Simulation summary

compound; symmetry; method; remark; energy per atom referenced to the Fm-3m structure [meV/atom]
MgNi₂In; #194; HSE03; doubtful: it includes the strain energy of another functional's geometry; 64.37
Cu₃Al; #139; vdW-DF3-opt2; doubtful: it includes the strain energy of another functional's geometry; -20.16
Ba₂AuAs; #166; SCAN+rVV10; -; 70.27
SrHfF₆; #166; RPA@r2SCAN; -; 38.25
zirconium monogermanide; #216; RPA@r2SCAN; -; 1040
PtNiAl₂; #119; AM05; doubtful: it includes the strain energy of another functional's geometry; 42.43
Sr2AuAs; R3m; r2SCAN+D3(BJ); -; 111.4
HfPd₂Al; #194; LDA; doubtful: it includes the strain energy of another functional's geometry; -11.07